Task: estimate the r²SCAN-L result for a neutral tin-on-tellurium antisite defect (Sn_{Te}) (site 5 of 6) in monoclinic Ge5SnTe6 [Cm] (36-atom cell, from the pure elements) (remark: doubtful: it includes the strain energy of another functional's geometry).
Answer: energy of formation 1.4 eV

Task: estimate the PET-OMAD-S (machine-learned potential) result for a neutral tellurium-site vacancy (V_{Te}) (site 4 of 4) in monoclinic ordered Sn0.5Ge0.5Te [Pm] (32-atom cell, from the pure elements).
Answer: energy of formation 1.8 eV

Q: What does mBEEF give for a neutral Pd vacancy in PdCuIn4 [I422] (24-atom cell, from the pure elements) (remark: doubtful: it includes the strain energy of another functional's geometry)?
A: The energy of formation is 1.6 eV.

Q: What does DFT-PBEsol give for a neutral palladium-site vacancy (V_{Pd}) (site 5 of 5) in tetragonal Y3Pd12Bi intermetallic [P4/mmm] (32-atom cell, from the pure elements)?
A: The energy of formation is 1.3 eV.

Task: estimate the PET-OMat-S (machine-learned potential) result for the neutral zinc self-interstitial (Zn_{i}) in rhombohedral ordered ZnS0.125Se0.875 [R3m] (48-atom cell, from the pure elements).
Answer: energy of formation 2.6 eV

Q: What does DFT-HSE06 give for a neutral vanadium-on-ruthenium antisite defect in cubic V6RuPd intermetallic [Pm-3] (32-atom cell, from the pure elements) (remark: doubtful: it includes the strain energy of another functional's geometry)?
A: The energy of formation is 1.4 eV.

Task: estimate the DFT-HSE06 result for a neutral tin-site vacancy (V_{Sn}) in trigonal La6NiSn2 intermetallic [P31m] (27-atom cell, from the pure elements) (remark: doubtful: it includes the strain energy of another functional's geometry).
Answer: energy of formation 3.0 eV

Q: What does DFT (LDA) give for a neutral arsenic-site vacancy (V_{As}) in tetragonal ordered AlP0.5As0.5 [P-4m2] (32-atom cell, from the pure elements) (remark: doubtful: it includes the strain energy of another functional's geometry)?
A: The energy of formation is 3.9 eV.

Task: estimate the DFT-r2SCAN result for a neutral germanium-on-palladium antisite defect (Ge_{Pd}) in tetragonal strontium palladium rhodium germanide SrPdRhGe2 [I-4m2] (25-atom cell, from the pure elements).
Answer: energy of formation 1.5 eV

Q: What does SevenNet-0 (machine-learned potential) give for a neutral zinc-on-magnesium antisite defect (Zn_{Mg}) (next to 4 S) in monoclinic Mg3S5SeZn3 [Cm] (36-atom cell, from the pure elements)?
A: The energy of formation is 1.2 eV.

Q: What does DFT-PBEsol give for a neutral sulfur-site vacancy (V_{S}) (site 1 of 8) in triclinic ordered Cd0.75Hg0.25S [P1] (32-atom cell, from the pure elements)?
A: The energy of formation is 1.9 eV.

Task: estimate the DFT-PBEsol result for a neutral germanium-on-silicon antisite defect (Ge_{Si}) (next to 2 Ge and 2 Si) in tetragonal GeSi4Sn [I-4m2] (30-atom cell, from the pure elements).
Answer: energy of formation 0.0 eV

Task: estimate the DFT-r2SCAN result for a neutral N interstitial in Ba4SrIn6 [P-6m2] (33-atom cell, from the pure elements).
Answer: energy of formation -0.7 eV

Task: estimate the DFT-PBEsol result for a neutral selenium-on-tin antisite defect (Se_{Sn}) (next to 6 Se) in trigonal ordered HfSnS1.5Se2.5 [P3m1] (36-atom cell, from the pure elements) (remark: doubtful: it includes the strain energy of another functional's geometry).
Answer: energy of formation 1.0 eV

Task: estimate the DFT-r2SCAN result for a neutral Hf vacancy (site 2 of 2) in Hf2ZrSiC4 [P3m1] (32-atom cell, from the pure elements).
Answer: energy of formation 8.9 eV

Task: estimate the DFT-r2SCAN result for a neutral titanium-site vacancy (V_{Ti}) in tetragonal titanium tantalum antimonide TiTaSb [I4/mmm] (30-atom cell, from the pure elements).
Answer: energy of formation 1.3 eV